crystal	functional	nearest surface Ir distance from adsorbate C [Å]	nearest surface Ir distance from adsorbate O [Å]	maximum C–C bond distance in the adsorbate [Å]	C-O bond length of the adsorbed species [Å]
cyclo[C(CH$_{3}$)CH(O)CHCCH] surface species on iridium (100)	rev-vdW-DF2	2.07	2.13	1.55	1.48